Computed values

With r²SCAN, we obtain for Mn7GeN2 (space group P4/mmm) an absorption cross section per particle volume (C_abs/V) for a small sphere immersed in water, 400 to 700 nm of 17 μm²/μm³ and an absorption cross section per particle volume (C_abs/V) for a small sphere immersed in water, 700 to 1350 nm of 6.6 μm²/μm³.

Calculations on BaCaRu₂Ge₂ (space group No. 99) with r²SCAN yield an absorption cross section per particle volume (C_abs/V) for a small sphere immersed in water, 400 to 700 nm of 17 μm²/μm³ and an absorption cross section per particle volume (C_abs/V) for a small sphere immersed in water, 700 to 1350 nm of 6.6 μm²/μm³.